Crystal & Space group & System & Functional & Remark & Surface energy [J/m²] & experiment \\
\hline
HfMoAs$_4$ & Cm & (010)-oriented surface, 6.7-Å-thick slab & DFT (r2SCAN) & doubtful: it includes the strain energy of another functional's geometry & 1.53 & - \\
ZrTiO4 & C2/m & (100) surface, 15.4 Å film & DFT-PBE & - & 1.04 & - \\
Sc$_2$Ni$_2$Sn & P4/mbm & (100)-oriented surface, 7.0-Å-thick slab & PET-OMat-S (machine-learned potential) & - & 1.33 & - \\
MgZnSe2 & P63mc & (10-10) surface, 3.6 Å film & PBE+D3(BJ) & doubtful: it includes the strain energy of another functional's geometry & 0.53 & - \\
wurtzite MgTe & - & (10-10)-oriented surface, 7.9-Å-thick slab & DFT (r2SCAN) & - & 0.34 & - \\
ZrTa$_4$C$_5$ & C2/m & (100)-oriented surface, 18.3-Å-thick slab & PET-MAD-S 1.6 (machine-learned potential) & - & 3.63 & - \\
ordered CdS$_{0.5}$Se$_{0.5}$ & R-3m & (11-20)-oriented surface, 4.0-Å-thick slab & DFT-PBE & - & 0.30 & - \\
C49 HfSi$_2$ & - & (001)-oriented surface, 5.5-Å-thick slab & DFT-PBE & doubtful: it includes the strain energy of another functional's geometry & 1.61 & - \\
ZrTiNbN$_3$ & Imm2 & (010)-oriented surface, 4.4-Å-thick slab & DFT-PBE & - & 1.25 & - \\
Fe & Im-3m & (001) surface, 13.8 Å film & DFT (LDA) & - & 3.43 & Fe (Im-3m): mean surface energy 2 J/m² (rounded value) \\
LaYAl$_6$ & P-6m2 & (11-20)-oriented surface, 12.9-Å-thick slab & DFT (r2SCAN) & doubtful: it includes the strain energy of another functional's geometry & 1.22 & - \\
TiGeSi & F222 & (110)-oriented surface, 4.3-Å-thick slab & PET-OMat-S (machine-learned potential) & - & 1.65 & - \\
VGe$_2$Sb & R3m & (11-20)-oriented surface, 3.6-Å-thick slab & DFT-PBE & doubtful: it includes the strain energy of another functional's geometry & 0.62 & - \\
FeNi$_2$ & I4/mmm & (110)-oriented surface, 3.6-Å-thick slab & SevenNet-l3i5 (machine-learned potential) & - & 1.61 & - \\
ordered Ga$_{0.5}$Al$_{0.5}$ & Cmmm & (100)-oriented surface, 6.1-Å-thick slab & PET-MAD-S 1.6 (machine-learned potential) & - & 0.70 & - \\
LiC6 & P6/mmm & (10-10) surface, 7.5 Å film & SevenNet-0 (machine-learned potential) & - & 3.25 & - \\
AuCuSn$_2$ & P-3m1 & (10-10)-oriented surface, 11.0-Å-thick slab & DFT-PBEsol & - & 0.82 & - \\
AgAl & P-3m1 & (10-10)-oriented surface, 7.7-Å-thick slab & WC & doubtful: it includes the strain energy of another functional's geometry & 0.89 & - \\
Li$_2$SnN$_2$ & P-3m1 & (10-11)-oriented surface, 10.1-Å-thick slab & PW91 & - & 0.82 & - \\
ordered Cd$_{0.5}$Hg$_{0.5}$S & P3m1 & (11-20)-oriented surface, 6.2-Å-thick slab & rev-vdW-DF2 & - & 0.40 & - \\
YScInN$_3$ & P3m1 & (11-20)-oriented surface, 8.3-Å-thick slab & MACE-MPA-0+D3(BJ) (machine-learned potential) & - & 2.28 & - \\
rock-salt GeTe & Fm-3m & (100) surface, 6.0 Å film & DFT (LDA) & - & 0.27 & - \\
alpha-MoB & - & (110)-oriented surface, 5.5-Å-thick slab & PET-MAD-S 1.6 (machine-learned potential) & - & 2.84 & - \\
Nb2MoN3 & Cmcm & (100) surface, 8.8 Å film & PET-MAD-S 1.6 (machine-learned potential) & - & 2.31 & - \\